DFT results

1. CoIr3Si2 (space group Pmc2_1): SevenNet-l3i5 (machine-learned potential) lowest ω_opt(Γ) (< 0 if imaginary) 70.62 cm-1